DFT results

CoNi2Al2 in R-3m, (10-11) surface, 9.1 Å film
functional: HSE06 hybrid DFT
remark: doubtful: it includes the strain energy of another functional's geometry
surface formation energy: 1.6 J/m²

NbPt6Ni2 in C2/m, #12, (100) face, film thickness 5.5 Å
functional: HSE06 hybrid DFT
remark: doubtful: it includes the strain energy of another functional's geometry
surface formation energy: 1.8 J/m²

Cr2AlB2 in Cmmm, (100) surface, 8.7 Å film
functional: DFT (PBEsol)
surface formation energy: 3.6 J/m²

Sc2Ru3Al in Cmmm, #65, (010) face, film thickness 19.7 Å
functional: PET-OMat-S (machine-learned potential)
surface formation energy: 1.7 J/m²

BaAu2Ga2 in I4/mmm, #139, (100) face, film thickness 9.1 Å
functional: HSE06 hybrid DFT
remark: doubtful: it includes the strain energy of another functional's geometry
surface formation energy: 0.8 J/m²

NpIr2Si2 in P4/nmm, #129, (100) face, film thickness 8.2 Å
functional: DFT-LDA
remark: not the ground state; doubtful: it includes the strain energy of another functional's geometry
surface formation energy: 2.1 J/m²

Pd3Sn in I4/mmm, #139, (100) face, film thickness 4.1 Å
functional: r2SCAN meta-GGA
surface formation energy: 1.4 J/m²

SrGeV2O8 in C2/m, #12, (110) face, film thickness 9.2 Å
functional: SCAN+rVV10
remark: doubtful: it includes the strain energy of another functional's geometry
surface formation energy: 1.0 J/m²